Calculated properties

r²SCAN gives an N vacancy near the interface of Si2N2O on Si(001) (3.2 Å into the amorphous Si2N2O from interface 2, at a site bonded to 3 Si) (remark: one site in one model; the same calculation in HSE06 missed its lab check) an effective correlation energy U for defect charge q = 0 of -0.19 eV. PBEsol ΔSCF on r2SCAN+rVV10 geometries gives a Sn atom (bonded to 4 N, and to 2 Ru of the surface) of intact adsorbed Sn(NMe2)4 on bare Ru(0001) (coverage 0.99 per nm²) (remark: not checked against measurements; partly dissociated, with a bond stretched by over 18%; at best metastable, as a reacted form is lower) a core-level Sn 3d5/2 binding-energy shift (relative to Sn bonded to 4 N in gaseous Sn(NMe2)4, after adding the adsorbate-free surface's work function) of -1.09 eV.